{"formula": "trigonal HfTaCN", "sg": "#156", "case": "O_C, substitution level 1/9", "xc": "GGA-PBEsol", "substitution energy [eV]": -2.61}
{"formula": "orthorhombic Y2Sc3InN6", "sg": "#47", "case": "Si_In, substitution level 1/4", "xc": "GGA-PBEsol", "substitution energy [eV]": -0.90}
{"formula": "KInO2", "sg": "R-3m", "case": "Si substituting for In, 1 in 7", "xc": "r²SCAN", "substitution energy [eV]": -0.02}
{"formula": "rhombohedral Nb2Cr3Fe", "sg": "#166", "case": "Sc_Nb, substitution level 1/8", "xc": "GGA-PBEsol", "substitution energy [eV]": 0.09}
{"formula": "YPt4Ga2Al", "sg": "R-3m", "case": "Si substituting for Al, 1 in 4", "xc": "PET-OMat-S (machine-learned potential)", "substitution energy [eV]": 0.82}
{"formula": "chalcopyrite CdSiAs2", "sg": "I-42d", "case": "Pd substituting for Si, 1 in 8", "xc": "OFR2", "remark": "doubtful: it includes the strain energy of another functional's geometry", "substitution energy [eV]": 1.42}
{"formula": "pyrochlore Sc2Si2O7", "case": "La_Sc, substitution level 1/8", "xc": "r²SCAN", "substitution energy [eV]": 1.61}
{"formula": "orthorhombic HfTiNb6", "sg": "#65", "case": "Ta_Nb (next to 2 Hf, 10 Nb and 2 Ti), substitution level 1/24", "xc": "r²SCAN", "substitution energy [eV]": 0.03}